LaPuOF5 [P-6m2] / r²SCAN (remark: the magnetic order is undecided) / total magnetic moment per atom 0.50 μB/atom
monoclinic Li2Mn4CdP4 [Pm, No. 6] / r²SCAN / total magnetic moment per atom 0.00 μB/atom
triclinic LiH5TeO6 [P1, No. 1] / r²SCAN / total magnetic moment per atom 0.00 μB/atom
hexagonal NbMnBe [P-62m, No. 189] / r²SCAN / total magnetic moment per atom 0.58 μB/atom